First-principles data

[optB88-vdW//rev-vdW-DF2] reaction CH₃CCHC(CH₃)O* + O* → CH₃CCHC(CH₂)O* + OH* on the Mo(110) surface (remark: the same calculation in rev-vdW-DF2 missed its lab check): ETS − EIS, with the reactants adsorbed separately as the initial state = 1.53 eV
[DD-PBE0] holes self-trapped as a peroxide in the +2 charge state in amorphous indium zinc oxide (In:Zn atomic ratio 5:1), on atoms within a few Å of an O site at the VBM, initially bonded to Zn (1.87 Å), Zn (1.88 Å) and In (2.07 Å) (remark: a learned potential made the glass; not checked against measurements, and a related check on crystals missed; a single hole may be bound too weakly; one site in one model): effective correlation energy U_eff = -0.45 eV
[r2SCAN + T-matrix and Boltzmann transport] zinc-blende CSi, Mn-on-Si substitution (Mn_Si), defect charge +1, spin moment 2 μB, concentration 1·10²⁰ cm⁻³, neglecting scattering by free electrons and holes (remark: this method missed its lab check on dopants that give free carriers; the defect's scattering is probably a little low; leaves out scattering by the defect's spin or reorientation; may not be converged in the phonon mesh): lattice thermal conductivity κL at 200 K = 436 W m⁻¹ K⁻¹, lattice thermal conductivity κL at 400 K = 210 W m⁻¹ K⁻¹, lattice thermal conductivity κL at 600 K = 144 W m⁻¹ K⁻¹
[PBEsol ΔSCF on r2SCAN+rVV10 geometries] bare (110) face of NiAl, Cl atom (bonded to Ni and 2 Al of the surface; one of 2 alike) of reacted Cl2 (split into 2 × Cl (on Al and Ni)), surface coverage 1.08 nm⁻² (remark: its lab check passed, but had no case like this; other products may be lower): Cl 2p3/2 XPS peak position on a Fermi-referenced binding-energy scale calibrated with one measured line = 198.82 eV
[transition-state theory on RPBE//r2SCAN+rVV10] H-covered InN(0001)-(2×2) surface with N adatoms, reaction H(g) + H* → H2(g) (abstraction by a radical) at a surface N adatom, surface cell area 1.30 nm² (remark: r2SCAN+rVV10 missed its lab check on barriers): log10 r (r in s⁻¹ per free site), from the gas phase at 1 Torr and 400 °C = 4.7, log10 r (r in s⁻¹ per free site), from the gas phase at 1 Torr and 550 °C = 4.9, log10 r (r in s⁻¹ per free site), from the gas phase at 1 Torr and 700 °C = 5.0
[LAK on r2SCAN geometries] low-density amorphous InGaZnO₄ (5.53 g/cm³), In atom (neighbours O at 2.06, 2.15, 2.15, 2.38 and 2.40 Å; nearest metal Ga at 3.01 Å; 1.93 Å from the defect) with the most spin in its sphere at an O vacancy (charge +1; the missing O was bonded to 2 In and 1 Ga; nearest metals Ga at 1.3 Å, In at 1.9 Å, In at 2.7 Å, Ga at 3.3 Å and Zn at 3.6 Å) (remark: a learned potential made the glass; this form is never the stable one in HSE06): s contribution to the local spin moment in the PAW sphere = 0.064 electrons, p contribution to the atom's net spin in its projector augmented-wave (PAW) sphere = 0.064 electrons, d-orbital spin population in the atom's PAW sphere = 0.012 electrons
[ωB97M-V//ωB97X-D3(BJ)] loss of Cl⁺ from gas-phase GaCl₂(AsH₃)⁺ leaving neutral GaCl(AsH₃) (remark: not checked against measurements): ΔE of dissociation at 0 K = 8.41 eV
[HSE06] wz-AlN with a cation-site Er concentration of 41.7%, fully relaxed Al₂₈Er₂₀N₄₈ supercell, one special quasi-random structure: static dielectric constant perpendicular to c at fixed strain = 10.21, static dielectric constant along c at fixed strain = 13.21
[detailed balance with unit sticking on optB88-vdW//rev-vdW-DF2] CH2CHCHCH2 adsorbed on Ru(10-11) (remark: the same calculation in rev-vdW-DF2 missed its lab check on binding energies): log10 k_des(200 °C) in s⁻¹ = -8.9, log10 k_des(300 °C) in s⁻¹ = -4.1, log10 k_des(400 °C) in s⁻¹ = -0.8
[r2SCAN] amorphous In-Ga-Zn oxide (In:Ga:Zn = 2:2:1), In atom (bonded to 6 O; to 5 O without the defect; 3.84 Å from the defect) at interstitial H (charge +1; as a hydroxyl; nearest metals Zn at 2.4 Å, Zn at 2.6 Å, In at 2.7 Å, In at 2.7 Å and In at 2.8 Å) (remark: not checked against measurements; a learned potential made the glass; without the cell's charged background, about 0.2 eV higher per unit of positive charge; with the core hole its sign may differ): In 1s XPS binding energy shift (initial-state approximation) referenced to the mean of all In sites in the defect-free film = 0.03 eV, initial-state In 1s core-level binding energy shift relative to the same atom in the defect-free structure = -0.24 eV
[r2SCAN+rVV10] lone gallium adatom on suspended monolayer graphene with a single C vacancy whose 3 bordering atoms are all nitrogen substitutionals (remark: not checked against measurements; leaving the opening costs more): ΔE‡ for passage through the sheet, relative to the landing site = 3.02 eV
[r2SCAN] amorphous In-Ga-Zn-O (In:Ga:Zn = 5:1:3), O atom (bonded to 3 In; 3.18 Å from the defect) at an O vacancy holding two H (charge +2; as one H on metal and a hydroxyl; the missing O was bonded to 3 In and 1 Zn; nearest metals In at 2.0 Å, In at 2.5 Å, In at 2.6 Å, Zn at 2.6 Å and In at 3.6 Å) (remark: not checked against measurements; a learned potential made the glass; without the cell's charged background, about 0.2 eV higher per unit of positive charge; with the core hole its sign may differ): O 1s XPS binding energy shift (initial-state approximation) referenced to the mean of all O sites in the defect-free film = -0.01 eV, initial-state O 1s core-level binding energy shift relative to the same atom in the defect-free structure = 0.15 eV
[harmonic transition-state theory on r2SCAN+rVV10//rev-vdW-DF2] Mo(NH₃)(CO)₃* dissociation to Mo(CO)₃* + NH₃* on β-Mo₂N(001) (Mo/N termination) (remark: the same calculation in rev-vdW-DF2 missed its lab check on barriers): base-10 logarithm of the forward reaction rate constant in s⁻¹ at 200 °C = 4.2, base-10 logarithm of the forward reaction rate constant in s⁻¹ at 300 °C = 6.0, base-10 logarithm of the forward reaction rate constant in s⁻¹ at 400 °C = 7.2
[r2SCAN] wurtzite-structure Al₀.₇₅Sc₀.₂₅N with 12.5% anion-site occupancy by oxygen and 4.17% charge-compensating metal-site vacancies, fully relaxed Al₃₄Sc₁₂N₄₂O₆ supercell, one special quasi-random structure (remark: not checked against measurements): a-axis lattice constant = 3.232 Å, lattice constant c = 4.986 Å
[r2SCAN+rVV10] a free-standing (100) film of 6 cation layers cut from brookite (Pbca) TiO2, indexed on a 9.2 × 5.4 × 5.1 Å cell, with 1 × (O replaced by 2 Cl) on each face per 28 Å² cell (remark: the same calculation in HSE06 missed its lab check; the k-mesh can miss a band edge): bulk-referenced ionization potential (average of the two surfaces) = 8.59 eV
[PBEsol] germanium-doped ZrO₂ in the polar Pca2_1 phase, Ge on 6.25% of cation sites, (111) film, εxx = εyy = 0%, single SQS cell (Zr₃₀Ge₂O₆₄), lowest unconstrained switching pathway found, 32 f.u. switched (remark: not checked against measurements; the path passes a structure below both polar states): energy barrier for polarization reversal = 9.2 meV per formula unit